DFT results

crystal, space group, system, method, remark, result
CaYNi₂As₂, P-3m1, -, PBEsol, -, formation energy from the elements -1.0 eV per atom
Mg₅NiO₆, C2/m, "V_O⁰ (site 1 of 2), periodic cell with 36 atoms", r2SCAN, -, average outward breathing displacement of the defect's nearest neighbours -0.005 angstrom; max. displacement of host atoms 0.210 angstrom
Ag₂V₃S₆Se, P31m, -, TM, -, mean density of states in a window of roughly ±0.4 eV centred on E_F 0.475 states/eV per atom
Mn₂FeCo, Cm, -, PBEsol, -, mean density of states in a window of roughly ±0.4 eV centred on E_F 1.261 states/eV per atom
In₅Sn₂Bi₄, P2/m, "V_In⁰ (site 2 of 3), periodic cell with 33 atoms", r²SCAN-L, doubtful, mean density of states in a window of roughly ±0.4 eV centred on E_F 0.488 states/eV per atom
potassium biselenite (KHSeO₃), P-1, "(0 0 1) slab, 11.7 Å thick film", HSE06, -, calculated minimum direct energy gap 5.883 eV
ScNbCo2Sb2, Pmn21, "neutral Sc-on-Nb antisite, 24-atom cell", HSE06, -, calculated occupied-unoccupied gap 0.423 eV; maximum local spin moment 1.193 Bohr magnetons
Mg₃Pd, P6₃/mmc, "(11-20) slab, 9.2 Å thick film", r2SCAN, -, work function φ 3.9 eV
NbW₂SnS₈, P3m1, "V_W⁰ (site 2 of 2), 36-atom cell, chemical potentials of the pure elements", mBEEF, doubtful: it includes the strain energy of another functional's geometry, formation energy 4.7 eV
SrLaAgIn, F-43m, "(1 1 0) slab, 8.2 Å thick film", PBEsol, -, work function φ 3.2 eV
TaMoCo₅Al, Amm2, "Hᵢ⁰, 32-atom cell, chemical potentials of the pure elements", r2SCAN, doubtful, formation energy -0.8 eV
Mg₂HfZn₃, P4/mmm, -, mBEEF, doubtful: it includes the strain energy of another functional's geometry, formation energy from the elements -0.2 eV per atom
MgMoPd6, P4/mmm, "Li substituting for Pd (next to 4 Mo and 8 Pd), 1 in 24", BEEF-vdW, doubtful: it includes the strain energy of another functional's geometry, substitutional energy 0.1 eV
Zr₂TiN₂, C2/m, "(0 1 0) slab, 9.2 Å thick film", PBEsol, -, mean density of states in a window of roughly ±0.2 eV centred on E_F 0.542 states/eV per atom
Mn₂TiS₄, C2/m, "(0 1 0) slab, 6.6 Å thick film", SevenNet-l3i5 (machine-learned potential), -, surface energy γ 0.3 J/m2
Zr₂AuAg, I4/mmm, "(1 0 0) slab, 4.2 Å thick film", PBEsol, -, surface energy γ 1.6 J/m2